DFT results

optB88-vdW//r²SCAN+rVV10 predicts that the reaction [C4H9S]* + AlMe2(OiPr) → Me* + [C4H9S]AlMe(OiPr) (AlMe2(OiPr) = isopropoxodimethylaluminium) at a full inhibitor layer of butanethiol (bound by BuSH → C4H9S* + ½ H2; 6.1 per nm²), less one molecule per cell, on bare (110) face of tungsten (1.48 nm² cell) (remark: not checked against measurements; the reference layer relaxed to a lower form) has a reaction energy between isolated reactants and isolated products of 1.76 eV.

transition-state theory on optB88-vdW//r²SCAN+rVV10 predicts that diethylzinc adsorbed on amorphous HfO2 with 6.7 OH per nm² (1.19 nm² cell, gas at 10 Pa) (remark: not checked against measurements; one patch of a glass that a learned potential made) has a common logarithm of the fraction of sites occupied by the intact molecule at equilibrium at 250 °C, disregarding reactions of -4.1.

transition-state theory on HSE06-D3(BJ)//r²SCAN+rVV10 gives the reaction Si-H* + GeCl4 → Si-Cl* + GeHCl3 on Si(110) surface with each topmost Si atom capped by one hydrogen atom (1.25 nm² cell, gas at 10 Pa) (remark: r2SCAN+rVV10 missed its lab check on sticking probabilities) a log10 of the net rate per site in s⁻¹ at 150 °C, for this reaction in the absence of competing ones of -16.2, a log10 of the net rate per site in s⁻¹ at 250 °C, for this reaction in the absence of competing ones of -13.1, a log10 of the net rate per site in s⁻¹ at 350 °C, for this reaction in the absence of competing ones of -10.9 and a log10 of the net rate per site in s⁻¹ at 450 °C, for this reaction in the absence of competing ones of -9.3.

r²SCAN+rVV10 gives the reaction [C8H17O3P]H* + Hf(NMe2)4 → [C8H17O3P]Hf(NMe2)3* + HNMe2 (Hf(NMe2)4 = tetrakis(dimethylamido)hafnium) at a full inhibitor layer of octylphosphonic acid (bound by OctPO3H2 + OH* → PC8H18O3* + H2O; 4.1 per nm²) on amorphous SiO2 with 4.1×10¹⁴ OH/cm² (1.45 nm² cell) (remark: not checked against measurements; a product has no bond to the surface, and might desorb; one patch of a glass that a learned potential made; other bonds change too; the slab has a lower form) a reaction energy between isolated reactants and isolated products of -0.53 eV.